| Compound | System | Theory | Remark | Segregation energy from the same sort of site in bulk CoSi2 (negative if bound) (most stable site) [eV] |
|---|---|---|---|---|
| fluorite CoSi$_{2}$ Σ3 (112)[1$\bar{1}$0] symmetric tilt grain boundary with Cu replacing Co | 0.96 solutes per nm² of boundary | RPBE | not checked against measurements | -0.22 |